Simulation summary

At the r2SCAN meta-GGA level, orthorhombic MnAl6(001) (top layer 2 Al, then Al and, on the other side, top layer Al, then MnAl2) shows an avg. surface energy γ_s of 1.43 J m-2 and a mean direction-averaged surface stress (tensile positive) of 1.0 N/m.
According to r2SCAN meta-GGA, YbPdSn(10-10) (P-62m) (top layer YbPdSn, then Sn and, on the other side, top layer Sn, then Pd) has an avg. surface energy γ_s of 1.12 J m-2 and a mean direction-averaged surface stress (tensile positive) of 0.9 N/m.
According to r2SCAN meta-GGA, Sr2Pd2Al(100) (Fdd2) (top layer Al, then Sr and, on the other side, top layer Sr, then Pd) has an avg. surface energy γ_s of 0.85 J m-2 and a mean direction-averaged surface stress (tensile positive) of 0.8 N/m.
At the r2SCAN meta-GGA level, Mg14CdZnO16(001) (Pmmm) (top layer Mg4O4, then Mg4O4 and Mg4O4 and, on the other side, top layer Mg2CdZnO4, then Mg4O4) shows an avg. surface energy γ_s of 0.89 J m-2, a bulk CBM minus lowest unoccupied surface-state energy of 1.39 eV and a mean direction-averaged surface stress (tensile positive) of 3.7 N/m.
According to r2SCAN meta-GGA, orthorhombic Mo2NiB2(011) (top layer Ni, then MoB and, on the other side, top layer MoB, then MoB) has an avg. surface energy γ_s of 3.53 J m-2 and a mean direction-averaged surface stress (tensile positive) of 3.6 N/m.
According to r2SCAN meta-GGA, Hf13S24(100) (P-1) (top layer 3 S, then 3 Hf, 3 S, 3 S and 3 Hf and, on the other side, top layer 3 S, then 3 Hf and 3 S) has an avg. surface energy γ_s of 0.48 J m-2 and a mean direction-averaged surface stress (tensile positive) of 0.4 N/m.
According to r2SCAN meta-GGA, the (10-10) surface of Sr2PtGa3 (P-6m2) (ending in Ga (out of PtGa) over half a plane of Ga and 2 Sr and, on the other side, ending in half a plane of Ga over Pt (out of PtGa) and 2 Sr) has an avg. surface energy γ_s of 0.99 J m-2 and a mean direction-averaged surface stress (tensile positive) of 0.7 N/m.
According to r2SCAN meta-GGA, the (001) surface of Mn4GaAl (P-1) (ending in Mn2Al over Mn2Ga and, on the other side, ending in Mn2Ga over Mn2Al) has an avg. surface energy γ_s of 1.36 J m-2 and a mean direction-averaged surface stress (tensile positive) of 1.4 N/m.
At the r²SCAN+U level, the (10-11) surface of SrMgCoF6 (P-31c) (ending in F over F and Co and, on the other side, ending in F over F and Mg) shows an avg. surface energy γ_s of 0.76 J m-2, a position of filled surface states above the valence band edge of 0.24 eV, a bulk CBM minus lowest unoccupied surface-state energy of 0.70 eV and a mean direction-averaged surface stress (tensile positive) of 0.4 N/m.
At the r2SCAN meta-GGA level, the (10-10) surface of ScMgAu2Si2 (P-6m2) (ending in 2 Au over 2 Si and, on the other side, ending in ScMg over 2 Si) shows an avg. surface energy γ_s of 1.54 J m-2 and a mean direction-averaged surface stress (tensile positive) of 0.1 N/m.
According to r2SCAN meta-GGA, Gd5Au2Sb(101) (I4/mcm) (top layer Gd, then Gd and Gd and, on the other side, top layer Au, then Gd) has an avg. surface energy γ_s of 1.07 J m-2 and a mean direction-averaged surface stress (tensile positive) of 0.7 N/m.
According to r2SCAN meta-GGA, Ta(001) (P-42_1m) (top layer 4 Ta, then 11 Ta and, on the other side, top layer 11 Ta, then 4 Ta) has an avg. surface energy γ_s of 2.90 J m-2 and a mean direction-averaged surface stress (tensile positive) of 3.2 N/m. As measured, Ta (phase not stated) has a mean surface energy of 2.5 J/m² (at melting point).
According to r2SCAN meta-GGA, DyMn12(101) (I-4m2) (top layer half a layer of Mn, then DyMn2 and, on the other side, top layer half a layer of Mn, then Mn and 2 Mn) has an avg. surface energy γ_s of 1.72 J m-2 and a mean direction-averaged surface stress (tensile positive) of 0.6 N/m.
At the r2SCAN meta-GGA level, the (100) surface of Ti4CN3 (Pm-3m) (ending in Ti2CN over Ti2N2 and, on the other side, ending in Ti2N2 over Ti2CN) shows an avg. surface energy γ_s of 1.52 J m-2 and a mean direction-averaged surface stress (tensile positive) of 4.0 N/m.
At the r2SCAN meta-GGA level, Heusler ScCu2In(111) (top layer half a layer of Cu, then Sc and, on the other side, top layer half a layer of Cu, then In) shows an avg. surface energy γ_s of 1.60 J m-2 and a mean direction-averaged surface stress (tensile positive) of 1.6 N/m.
At the r2SCAN meta-GGA level, Hf2Ru3Sb2(01-12) (R3m) (top layer half a layer of Ru, then 2 Hf and, on the other side, top layer half a layer of Ru, then 2 Sb) shows an avg. surface energy γ_s of 2.04 J m-2 and a mean direction-averaged surface stress (tensile positive) of 1.7 N/m.
At the r2SCAN meta-GGA level, MgCo6AsP3(122) (Amm2) (top layer CoP, then 3 Co and, on the other side, top layer P, then AsP) shows an avg. surface energy γ_s of 1.51 J m-2 and a mean direction-averaged surface stress (tensile positive) of 2.0 N/m.
According to r2SCAN meta-GGA, the (011) surface of CuMnO3F (Imma) (ending in half a plane of F over 2 O and, on the other side, ending in half a plane of F over O) has an avg. surface energy γ_s of 1.28 J m-2 and a mean direction-averaged surface stress (tensile positive) of 1.1 N/m.
At the r²SCAN+rVV10 level, the (110) surface of Ag2ZnGeTe4 (I-4) (ending in AgGeTe2 over Te and, on the other side, ending in Te over AgZn) shows an avg. surface energy γ_s of 0.47 J m-2 and a mean direction-averaged surface stress (tensile positive) of 0.8 N/m.
At the r2SCAN meta-GGA level, Ni5P2(10-11) (P6_3cm) (top layer Ni (out of NiP), then P and, on the other side, top layer Ni, then P (out of NiP), Ni and Ni) shows an avg. surface energy γ_s of 1.68 J m-2 and a mean direction-averaged surface stress (tensile positive) of 1.9 N/m.
According to r²SCAN+rVV10, the (001) surface of Cu2MgSiTe3S (Cm) (ending in half a plane of Cu over 2 Te and, on the other side, ending in half a plane of Cu over Te) has an avg. surface energy γ_s of 0.46 J m-2 and a mean direction-averaged surface stress (tensile positive) of 0.0 N/m.
At the r2SCAN meta-GGA level, Sr2Fe2OSe2F2(101) (I4/mmm) (top layer Sr, then F and, on the other side, top layer FeO, then Sr) shows an avg. surface energy γ_s of 0.82 J m-2, a bulk CBM minus lowest unoccupied surface-state energy of 0.29 eV and a mean direction-averaged surface stress (tensile positive) of 0.8 N/m.
According to r2SCAN meta-GGA, the (001) surface of Zr2Ni2GaBi (I-42d) (ending in Zr over GaBi and, on the other side, ending in 2 Ni over Zr) has an avg. surface energy γ_s of 1.92 J m-2 and a mean direction-averaged surface stress (tensile positive) of 1.8 N/m.
At the r2SCAN meta-GGA level, LaMgPt(11-20) (P-62m) (top layer half a layer of Mg, then 2 Mg and, on the other side, top layer half a layer of Mg, then 2 La) shows an avg. surface energy γ_s of 0.98 J m-2 and a mean direction-averaged surface stress (tensile positive) of 1.3 N/m.